Simulation summary

Formula, Symmetry, Functional, Bulk modulus K [GPa]
Mg₄AuCu₃, "P4/mmm, #123", PET-MAD-S 1.6 (machine-learned potential), 76